Within r²SCAN+rVV10, a shorted metal/AlN/metal structure ((0001)-oriented wurtzite film, Ru(0001) electrodes) (8 cation planes thick, hcp Ru strained to fit the film, abrupt single-domain model, with 1 N added for each outermost cation at its top interface, polarized toward the top interface, at the interface that the polarization points toward) (remark: not checked against measurements) is found to have an areal density of contacts from the film's N to the electrode's Ru of 36.0 per nm², a shortest length of contacts from the film's N to the electrode's Ru of 1.98 Å, a mean length of contacts from the film's N to the electrode's Ru of 1.99 Å, an areal density of contacts from the film's Al to the electrode's Ru of 12.0 per nm², a shortest length of contacts from the film's Al to the electrode's Ru of 3.18 Å and a mean length of contacts from the film's Al to the electrode's Ru of 3.18 Å.